Simulation summary

clean (0001) surface of ruthenium in comparison with amorphous SiO2 bearing 4.1 OH per square nanometer, initial uptake of (2,4-dimethylpentadienyl)(ethylcyclopentadienyl)ruthenium with no inhibitor, precursor at 10 Pa
functional: transition-state theory on optB88-vdW//r2SCAN+rVV10 (no better than guessing on published processes)
remark: r2SCAN+rVV10 missed its lab check on sticking probabilities; first steps on ideal surfaces, not a film's selectivity; one patch of a glass that a learned potential made; the limits are for a further step that takes 1 s or no time; the slab has a lower form; this approach missed its lab check on selectivity; uptake on Ru(0001) may be too high; uptake on SiO2 is rough
minimum log10 ratio of the uptake rate on Ru(0001) to that on SiO2 at 150 °C: 0.0
upper limit of the common logarithm of the uptake rate on Ru(0001) divided by that on SiO2, 150 °C: 4.3